Calculated properties

At the r²SCAN ΔSCF level, the gallium–cadmium complex (Ga_i–Cd_Ga) in wurtzite GaN (P63mc) (charge 0, atom: Cd with 4 N at 2.12 to 2.29 Å and 1 Ga at 2.71 Å, part of the defect) (remark: such values missed their lab check, which had only other elements) shows a Cd 3d core-level binding energy shift relative to substitutional Cd on the Ga site in charge state -1 of 0.99 eV, an initial-state Cd 3d binding-energy shift with respect to the Cd_Ga defect with charge -1 of 1.04 eV and a final-state relaxation contribution to the Cd 3d BE shift (reference: Cd on the Ga sublattice at charge -1) of -0.05 eV.